[PET-OMAD-S (machine-learned potential)] YPdCu2 (Fm-3m) (remark: doubtful: the cell and its end members may not have kept one structure): energy of mixing ΔE_mix (reference states: PdCu and YCu, both in space group Pm-3m) = -145.7 meV per atom